| Crystal | Case | Functional | Effective coordination number of Zr | Mean bond length of Zr [Å] | Effective coordination number of O | Mean bond length of O [Å] |
|---|---|---|---|---|---|---|
| ZrO₂ (T phase, P42/nmc symmetry) | on a (001) polar-phase template at -1% epitaxial strain, each phase in its own minimum-energy orientation | r2SCAN+rVV10 | 6.7 | 2.150 | 3.3 | 2.150 |